Simulation summary

Crystal	System	Theory	Remark	Result
Al-substituted rutile TiO2 (16-f.u. supercell, 2 Al_Ti, 1 oxygen vacancy)	(110) layer lattice-matched by strain to MoO2, lowest in energy of the arrangements tried, space group P1, parent rutile cell axes with a ≤ b	DFT-LDA	not checked against measurements; the rutile cell can't hold a distortion that may lower it; for one orientation of the dopants	lattice constant a 4.713 angstrom; b-axis lattice constant 4.714 angstrom; c 2.758 angstrom; formula unit volume Vfu 30.63 Å3; greatest deviation of any interaxial angle from 90° 1.4 degrees
NaCl-type GaN with 12.5% Mg and 12.5% Ti substitution on the cation sublattice	relaxed lattice parameters and positions (zero stress), one Ga36Mg6Ti6N48 SQS, no configurational averaging	r2SCAN+rVV10	not checked against measurements	a 4.230 angstrom